DFT results

Crystal; Symmetry; System; Functional; Remark; Result
tetragonal WAl2OF5; I4mm; -; r²SCAN; -; formation enthalpy -1.85 eV/atom
cubic CuSi2; Fm-3m; -; GGA-PBEsol; -; "density of electronic states g(E) within roughly 0.2 eV on either side of the Fermi level 0.370 states/eV per atom; average Fermi velocity 10.67 10⁵ m/s; elastic modulus C11 134.1 GPa; elastic modulus C12 106.8 GPa; elastic modulus C44 -14.67 GPa"
triclinic Sr4As2ClBr; P-1; P-1 atomic arrangement; CAM-B3LYP; doubtful: it includes the strain energy of another functional's geometry; energy relative to the P2/m ordering -0.323 meV atom⁻¹
SnMg2F6; P-62m; -0.5% uniaxial strain along [0001]; GGA-PBEsol; without LO-TO splitting; highest-frequency Γ mode without LO–TO splitting 456 cm⁻¹
ZnCl2; -; atomically thin sheet; DFT-LDA; -; EA 3.09 eV
monoclinic TaTi2S2Se4; Cm; -; r2SCAN+D3(BJ); -; mean distance between the titanium site and the 6 closest atoms 2.514 Å
borazine (BNH2); -; P = 0.5 GPa; r2SCAN+D3(BJ); -; calculated E_gap 5.32 eV
triclinic MnAu2Ag6; P-1; ε_[100] = -1%, uniaxial; v2-sregTM; -; net spin moment 0.47 μB per atom
SrBi2O6; P-31m; +1% uniaxial strain along [11-20]; HSE; -; "calculated minimum direct band gap 2.795 eV; median of the energy distribution of optical transitions 8.638 eV"
rhombohedral In3VO7; R3m; -; PET-MAD-S 1.6+D3(BJ) (machine-learned potential); -; average volume per atom 14.6 Å³ per atom
Ti2W2CoPt3Si8; C2/m; at 16 GPa; SevenNet-0 (machine-learned potential); -; average volume per atom 12.9 Å³ per atom
triclinic C8H12P4; P-1; -; r2SCAN+rVV10; doubtful; direction-averaged hole mass mh (harmonic mean) 1.297 m₀
2H-TaS2; P63/mmc; +1% biaxial strain in the (0001) plane; rVV10; -; "density of electronic states g(E) within roughly 0.2 eV on either side of the Fermi level 0.861 states/eV per atom; strain-induced change in total energy 3.220 meV atom⁻¹; avg. in-plane stress (+ = tension) 2.417 GPa"
trigonal Ce2HfO6; P-3m1; under uniaxial strain of -3% in the [0001] direction, other dimensions fixed; DFT-LDA; doubtful; conduction-band effective mass 3.56 m₀
rhombohedral ZnLa2MnO6; R-3; -; GGA-PBEsol; -; net spin moment 0.30 μB per atom
tetragonal ScPtAu2; P4/mmm; same cell size and shape as ScPtPd2; SevenNet-0 (machine-learned potential); -; bulk modulus 220 GPa